{"formula": "CaPt4Bi", "sg": "F-43m", "xc": "r²SCAN", "average Bader charge of Ca [e]": 1.43, "average Bader charge of Pt [e]": -0.53, "average Bader charge of Bi [e]": 0.70}
{"formula": "KBa2NpS5", "sg": "Immm", "xc": "r2SCAN+rVV10", "average Bader charge of K [e]": 0.88, "average Bader charge of Ba [e]": 1.48, "average Bader charge of Np [e]": 2.02, "average Bader charge of S [e]": -1.17}
{"formula": "Na3ScU2Te6", "sg": "C2/m", "xc": "r2SCAN+rVV10", "average Bader charge of Na [e]": 0.85, "average Bader charge of Sc [e]": 1.71, "average Bader charge of U [e]": 1.71, "average Bader charge of Te [e]": -1.28}
{"formula": "EuF3", "sg": "Pnma", "xc": "r²SCAN", "average Bader charge of Eu [e]": 2.36, "average Bader charge of F [e]": -0.79}
{"formula": "Tl5AsBr8", "sg": "F-43m", "xc": "r2SCAN+rVV10", "average Bader charge of Tl [e]": 0.67, "average Bader charge of As [e]": 1.02, "average Bader charge of Br [e]": -0.55}
{"formula": "Ca3Ni3Al", "sg": "Cmcm", "xc": "r²SCAN", "average Bader charge of Ca [e]": 1.27, "average Bader charge of Ni [e]": -1.52, "average Bader charge of Al [e]": 0.75}
{"formula": "In5Sn2", "sg": "C2/m", "xc": "r²SCAN", "average Bader charge of In [e]": 0.06, "average Bader charge of Sn [e]": -0.16}
{"formula": "Sr2NiPd4Ga3", "sg": "P-4m2", "xc": "r²SCAN", "average Bader charge of Sr [e]": 1.40, "average Bader charge of Ni [e]": -0.12, "average Bader charge of Pd [e]": -0.83, "average Bader charge of Ga [e]": 0.20}
{"formula": "HoSI", "sg": "Pmmn", "xc": "r2SCAN+rVV10", "average Bader charge of Ho [e]": 1.95, "average Bader charge of S [e]": -1.32, "average Bader charge of I [e]": -0.64}
{"formula": "SrMnFeC2", "sg": "I-4m2", "xc": "r²SCAN", "average Bader charge of Sr [e]": 1.38, "average Bader charge of Mn [e]": 0.93, "average Bader charge of Fe [e]": 0.60, "average Bader charge of C [e]": -1.46}
{"formula": "Rh5PdIn6", "sg": "Cmmm", "xc": "r²SCAN", "average Bader charge of Rh [e]": -0.70, "average Bader charge of Pd [e]": -0.57, "average Bader charge of In [e]": 0.68}
{"formula": "La2Pd3PtIn2", "sg": "P3m1", "xc": "r²SCAN", "average Bader charge of La [e]": 1.56, "average Bader charge of Pd [e]": -0.84, "average Bader charge of Pt [e]": -1.30, "average Bader charge of In [e]": 0.34}
{"formula": "SrLa2TiN4", "sg": "Cmcm", "xc": "r²SCAN", "average Bader charge of Sr [e]": 1.51, "average Bader charge of La [e]": 1.84, "average Bader charge of Ti [e]": 1.88, "average Bader charge of N [e]": -1.76}
{"formula": "Ba2CeCdS5", "sg": "Cmc21", "xc": "r2SCAN+rVV10", "average Bader charge of Ba [e]": 1.49, "average Bader charge of Ce [e]": 1.95, "average Bader charge of Cd [e]": 0.86, "average Bader charge of S [e]": -1.16}
{"formula": "Y2GeMoO8", "sg": "I-4", "xc": "r²SCAN", "average Bader charge of Y [e]": 2.31, "average Bader charge of Ge [e]": 2.46, "average Bader charge of Mo [e]": 2.82, "average Bader charge of O [e]": -1.24}
{"formula": "NaYSi2O6", "sg": "C2/c", "xc": "r²SCAN", "average Bader charge of Na [e]": 0.90, "average Bader charge of Y [e]": 2.33, "average Bader charge of Si [e]": 3.31, "average Bader charge of O [e]": -1.64}
{"formula": "Ti3Ir2Au", "sg": "P4/mmm", "xc": "r²SCAN", "average Bader charge of Ti [e]": 1.46, "average Bader charge of Ir [e]": -1.58, "average Bader charge of Au [e]": -1.22}
{"formula": "K3SrNi2F9", "sg": "P-3m1", "xc": "r2SCAN+U", "average Bader charge of K [e]": 0.90, "average Bader charge of Sr [e]": 1.69, "average Bader charge of Ni [e]": 1.49, "average Bader charge of F [e]": -0.82}
{"formula": "BaIn", "sg": "Cmmm", "xc": "r²SCAN", "average Bader charge of Ba [e]": 1.10, "average Bader charge of In [e]": -1.10}
{"formula": "Co(OH)2", "sg": "C2/m", "xc": "r2SCAN+U+rVV10", "average Bader charge of Co [e]": 1.43, "average Bader charge of O [e]": -1.29, "average Bader charge of H [e]": 0.57}
{"formula": "RuSi (ruthenium monosilicide)", "sg": "C2/m", "xc": "r²SCAN", "average Bader charge of Ru [e]": -0.70, "average Bader charge of Si [e]": 0.70}
{"formula": "RhAs2 (rhodium diarsenide)", "sg": "Pnnm", "xc": "r²SCAN", "average Bader charge of Rh [e]": -0.13, "average Bader charge of As [e]": 0.06}
{"formula": "BaV2TeO8", "sg": "C2/m", "xc": "r²SCAN", "average Bader charge of Ba [e]": 1.71, "average Bader charge of V [e]": 2.24, "average Bader charge of Te [e]": 2.58, "average Bader charge of O [e]": -1.10}
{"formula": "Ag3(NO3)2(N3)", "sg": "Cmc21", "xc": "r²SCAN", "average Bader charge of Ag [e]": 0.75, "average Bader charge of N [e]": 0.22, "average Bader charge of O [e]": -0.56}